A Nb atom (bonded to 5 Cl, and to O of the surface) of intact adsorbed NbCl5 on O(2×2)/Ru(0001) surface with hcp-site O at 1/4 ML coverage (0.99 nm⁻² coverage) was studied in r2SCAN ΔSCF on r2SCAN+rVV10 geometries (remark: not checked against measurements; less sure for a transition metal in a compound), where its shift in Nb 3d5/2 core ionisation energy (binding energy plus adsorbate-free surface work function) relative to niobium attached to 5 Cl in NbCl₅ gas equals -4.48 eV, its initial-state Nb 3d5/2 binding energy shift (vs. Nb bound to 5 Cl in gaseous NbCl₅, work function of the adsorbate-free surface added) equals -1.05 eV and its final-state (FS) term of the Nb 3d5/2 CLS (ref. Nb bound to 5 Cl in NbCl₅ gas, adsorbate-free surface WF added) equals -3.43 eV.
CH3F adsorbed on Al-terminated NiAl(100) was studied in rev-vdW-DF2 (remark: this method missed its lab check on binding energies), where its ΔG_ads (harmonic approximation, 200 °C, 10 Pa) equals 0.66 eV, its ΔG_ads (harmonic approximation, 300 °C, 10 Pa) equals 0.87 eV and its ΔG_ads (harmonic approximation, 400 °C, 10 Pa) equals 1.07 eV.
Within r2SCAN+rVV10//rev-vdW-DF2, the reaction MoH2Cp2* + H* → MoH2(Cp)* + CpH* on Si-terminated Mo5Si3(110) (remark: the same calculation in rev-vdW-DF2 missed its lab check; the path may rise further; only an estimate, as no saddle converged) is found to have an E_act vs. separately adsorbed reactants of 1.55 eV.
Within rev-vdW-DF2, the band of the bend of OH bonded to Ge (the higher in wavenumber of 2 such; one mode per cell) at the reacting site after the step O-H* + Hf(NEtMe)4 → O-Hf(NEtMe)3* + HNEtMe on 2×1-reconstructed (100) face of germanium with each row consisting of identically oriented OH–Ge–Ge–H dimers (lateral cell size 1.3 nm²) (remark: the product may have lower forms) is found to have a harmonic wavenumber of 1060 cm^-1.
A Si atom (bonded to 4 O at 1.57 to 1.71 Å; 3.2 Å from the defect's centre; 2.0 Å into the amorphous SiO2 from the interface) at a Si dangling bond (backed by three C) (charge +1; 0.6 Å into the 4H-SiC from the interface) in a stack of SiO₂/4H-SiC(1-100) was studied in PBEsol ΔSCF on HSE06 geometries (remark: atoms' shifts narrowly missed their lab check; one small model of the interface; the frozen core made Si's shifts 12% too large in test molecules), where its XPS binding-energy shift of Si 2p from the same atom's defect-free value equals 1.18 eV, its Si 2p core-level shift in the initial-state approximation, with respect to the same atom in the absence of the defect equals 1.22 eV and its Si 2p ΔBE, final-state part (with defect minus without, same atom) equals -0.04 eV.
The etch step HCl(g) → Cl (on 1 Ti) + H (on 1 O), with the surface's Ti-O parted (HCl splitting its H-Cl bond, starting over Ti and O) on anatase TiO₂(001) without adsorbates (lateral cell area of 1.28 nm²) was studied in r2SCAN+rVV10 (remark: not checked against measurements; other bonds change too; the surface is metastable, as it has a lower form), where its overall reaction energy of the same dissociative step from non-interacting reactants to the most stable final state found (which may not be bonded as written) equals -2.29 eV.
Within PW6B95-D3(BJ) on a saddle from the learned potential OrbMol-v2, the gas-phase protolysis NbH3Cp2 + HCl → NbH3CpCl + CpH (remark: not checked against measurements; DFT didn't confirm this saddle) is found to have an electronic energy change from the separated reactants to the transition structure on the singlet potential energy surface of 161.2 kJ mol⁻¹.
Within r2SCAN meta-GGA, a Zn atom (bonded to 4 O; 2.49 Å from the defect) at interstitial H (charge -1; as a hydroxyl; nearest metals Zn at 2.0 Å, Zn at 2.3 Å, Zn at 2.5 Å, Zn at 2.5 Å and Zn at 2.8 Å) in amorphous In-Zn oxide (In:Zn = 1:5) (remark: such values missed their lab check; a learned potential made the glass; it may ionize in a larger cell; metals trap two of the electrons, and in HSE06 such forms are almost never as stable as charge +1) is found to have a QCC C_Q for Zn-67 of 21.5 MHz and a η_Q of 0.84.
Within r2SCAN ΔSCF, an O atom (of a hydroxyl; neighbours Ga at 1.96 Å (which has 6 O), In at 2.14 Å (5 O); H at 0.981 Å; 0.98 Å from the defect) at an O vacancy holding two H (charge +2; as one H on metal and a hydroxyl; the missing O was bonded to 2 In and 1 Ga; nearest metals Ga at 1.7 Å, In at 2.3 Å, In at 2.9 Å, In at 3.3 Å and Zn at 3.4 Å) in amorphous indium gallium zinc oxide with an atomic ratio of In:Ga:Zn = 3:1:1 (remark: a learned potential made the glass; includes a lasting rearrangement of the glass; without the cell's charged background, about 0.2 eV higher per unit of positive charge) is found to have a ΔBE(O 1s) relative to the O mean in the defect-free film of 1.60 eV.
A Hf atom (bonded to 4 N, and to 2 F of the surface) of intact adsorbed Hf(NMe2)4 on AlN(10-10), with one F on each top Al and one H on each top N (coverage 1.08 per nm²) was studied in PBEsol ΔSCF on r2SCAN+rVV10 geometries (remark: its lab check passed, but had no case like this; its calibration, in a metal, may not carry over; less sure for a transition metal in a compound), where its E_B(Hf 4f7/2) (adsorbate-free surface E_vac = 0, calibrated to one experimental line) equals 21.22 eV.
aqueous-phase [Co(C₇H₃NO₄)(H₂O)₃] (distorted octahedral, quartet, ligand bound by 2 carboxyl O and 1 ring N; ligand, in any protonation state: dipicolinate) was studied in ωB97M-V/SMD//B3LYP-D4 with no outer waters, where its Wiberg bond index between Co and the ring N of the ligand equals 0.21, its Co–ligand Wiberg bond order (carboxyl O donor) equals 0.17, its smallest Wiberg bond order among the Co–OH2 bonds equals 0.14 and its maximum Co–OH₂ Wiberg bond index equals 0.17.
S_Sb substitutional defect at a 90° Shockley partial with Sb core in cubic GaSb (space group F-43m, cubic) (Burgers vector 1/6⟨112⟩, line along ⟨110⟩, glide plane (111), core structure: glide set, with the double-period reconstruction, one defect per 17.3 Å of line) was studied in r2SCAN meta-GGA (remark: this method missed its lab check in Si; includes the potential of a charged line, which depends on the cell), where its E_b to the dislocation (E_b > 0 attractive), E_F at midgap, q_core = -1, q_bulk = +1 equals 1.08 eV.
Within rev-vdW-DF2, Al(N(CH₃)₂)2* + CuCl* → Al(N(CH₃)₂)2Cl* + Cu* over the η2-CuAl(001) surface terminated by Al and Cu (cell axes b < c < a) is found to have a Cu-Cl separation at the saddle point for the dissociating bond of 2.56 Å, an Al–Cl distance in the transition state, forming bond of 2.61 Å, an abs(ν_imag) at the TS, rigid slab of 121 cm^-1, a transition-state net Bader charge of the adsorbate of -0.98 e and a ZPE(TS) − ZPE(reactant state) of -0.02 eV.
The Hᵢ–Te_P center in cubic GaP (charge 0, C3v symmetry, local vibrational mode: the highest of 2, mainly a stretch of Ga-H) was studied in r2SCAN meta-GGA (remark: the cell may be too small; the neighbours' giving way would lower it by roughly 1%), where its 1D anharmonic fundamental frequency along this mode equals 1621 cm^-1, its anharmonic v = 0 → 2 transition wavenumber equals 3187 cm^-1, its anharmonic fundamental frequency with H replaced by D equals 1164 cm^-1, its anharmonicity-corrected H/D isotopic wavenumber ratio equals 1.393 and its relative frequency shift due to anharmonicity Δν_anh/ν_harm equals -3.5 %.
Within r2SCAN meta-GGA, Ruᵢ in zinc-blende ZnS is found to have a Bader charge of the Ru atom in charge state +2 of 0.54 e, a Bader charge of the Ru atom in charge state +1 of 0.35 e, a Bader charge of the Ru atom in charge state 0 of 0.15 e, a Bader charge of the Ru atom in charge state -1 of -0.12 e and a Bader charge of the Ru atom in charge state -2 of -0.30 e.
Within r2SCAN meta-GGA, wz-GaN:Ca,Zr with 8.33% Ca and 8.33% Zr as percentages of all cation sites ((0001) film, ε_xx = ε_yy = 0%, single SQS cell (Ga₄₀Ca₄Zr₄N₄₈), lowest unconstrained switching pathway found, 48 f.u. switched) (remark: not checked against measurements) is found to have an activation barrier for ferroelectric switching of 88.6 meV per formula unit.